DFT results

- Sr2PdCu in R3m, -1% biaxial strain in the (11-20) plane: r2SCAN meta-GGA density of states within about 0.2 eV of the Fermi level 0.647 states/eV per atom, mean Fermi velocity 4.908 10⁵ m/s, energy relative to the unstrained cell 0.998 meV/atom, mean in-plane stress, positive in tension -0.479 GPa
- Cs2KBr3 in P-3m1: DFT-LDA hole mass (harmonic mean over directions) 1.229 m_e
- Cs2KMoBrF5 in I4mm, +1.5% biaxial strain in the (001) plane: HSE06 hybrid DFT lattice constant a 6.805 Å, lattice constant c 10.70 Å, density 3.860 g/cm³, mean distance to the nearest neighbour 2.373 Å, shortest distance from Cs to its first shell of neighbours 3.038 Å, longest distance from Cs to its first shell of neighbours 3.038 Å
- HgGa₄Bi₄Se in R3m, rhombohedral: PET-MAD-S 1.6 (machine-learned potential) lowest optical phonon at the zone centre (negative if imaginary) 19.42 cm⁻¹
- SnTiO₃ in P2₁/m, monoclinic, on the lattice of PbTiO3: r2SCAN meta-GGA mean distance to the nearest neighbour 1.900 Å, mean distance from the Sn site to its 5 nearest neighbours 2.476 Å
- CsK₃H₄ in I4/mmm, tetragonal, +1.6% biaxial strain in the (001) plane: DFT-LDA volume 24 Å³/atom
- Ga₂S₂Te in I4₁md, tetragonal: WC (remark: doubtful: it includes the strain energy of another functional's geometry) formation energy -0.6 eV/atom
- InAl3SbAs3 in Pm: HSE06 hybrid DFT calculated smallest direct gap 1.367 eV, hole mass (harmonic mean over directions) 0.246 m_e